DFT results

Within WC, Fe2Ni (P-3m1) (-3.6% biaxial strain in the (0001) plane) is found to have a magnetization M of 1.8 μ_B/atom.

NaMg14V (P-6m2) (-0.8% biaxial strain in the (0001) plane) was studied in PBEsol, where its magnetization M equals 0.2 μ_B/atom.

Within LDA, NbCoCu (Imma) (-0.8% biaxial strain in the (001) plane) is found to have a magnetization M of 0.0 μ_B/atom.

L11 NiCu (R-3m) was studied in PBE, where its magnetization M equals 0.1 μ_B/atom.

Within PBEsol, MnFeCoNi (Pmm2) (-0.8% uniaxial strain along [100]) is found to have a magnetization M of 0.0 μ_B/atom. In experiments on unstrained MnFeCoNi (fcc, Fm-3m), the saturation moment per atom is 0.19 μB (as-cast, not at 0 K).

Within PBEsol, clinopyroxene CaCoSi2O6 (+2% uniaxial strain along [010]) is found to have a magnetization M of 0.3 μ_B/atom.

Within PBE, CoFe (P21/m) is found to have a magnetization M of 2.1 μ_B/atom. As measured, CoFe (CsCl type (B2), Pm-3m) has a saturation moment per atom of 2.35 μB (atomically ordered).

Within PBE, YCo2Si (P63/mmc) is found to have a magnetization M of 0.0 μ_B/atom.

SrLa3Ni2O8 (Amm2) was studied in r2SCAN, where its magnetization M equals 0.2 μ_B/atom.

Within PBE, zinc-blende vanadium mononitride (F-43m) (remark: doubtful) is found to have a magnetization M of 0.5 μ_B/atom.

Within LDA, Tl3RuF6 (Fm-3m) is found to have a magnetization M of 0.1 μ_B/atom.

Fe2Co2PtNi3 (P4mm) (-3% uniaxial strain along [001], other dimensions held) was studied in PBE, where its magnetization M equals 1.4 μ_B/atom.

Rb2KFe3O6 (P-1) was studied in PBE+U, where its magnetization M equals 0.4 μ_B/atom.

Within PBE, vanadium monoxide (R-3m) (+0.5% uniaxial strain along [0001]) is found to have a magnetization M of 0.0 μ_B/atom.

Within AM05, CuFePt2F12 (P-1) (-2.25% uniaxial strain along [100]) is found to have a magnetization M of 0.3 μ_B/atom.

chromium niobate (Cmmm) (spins alternating (110) planes) was studied in HSE06, where its magnetization M equals 0.0 μ_B/atom.